amorphous HfO₂ film surface with an areal OH density of 6.7/nm², reaction [C2H5S2]* + HfCl4 → Cl* + [C2H5S2]HfCl3 at a full inhibitor layer of 1,2-ethanedithiol (bound by ethanedithiol + OH* → C2H5S2* + H2O; 3.3 per nm²), at a gas pressure of 10 Pa, in a 1.19 nm² simulation cell by transition-state theory on optB88-vdW//r2SCAN+rVV10 (remark: not checked against measurements; one patch of a glass that a learned potential made; the separated products may be too high; with estimated vibrations) → Arrhenius activation energy of the gaseous product's desorption step, 250 °C 1.26 eV, log10 k_des (k_des in s⁻¹) for the gaseous product at 250 °C 8.0
dried amorphous SiO₂ surface exposing strained Si sites (free OH density 1.4 nm⁻²), reaction O-H* + RuCp2 → O-Ru(C5H5)* + CpH (RuCp2 = bis(cyclopentadienyl)ruthenium), at a gas pressure of 10 Pa, in a 1.45 nm² simulation cell by transition-state theory on rev-vdW-DF2//r2SCAN+rVV10 (remark: not checked against measurements; one patch of a glass that a learned potential made; the slab has a lower form) → Arrhenius activation energy of the gaseous product's desorption step, 250 °C 1.43 eV, log10 k_des (k_des in s⁻¹) for the gaseous product at 250 °C 4.7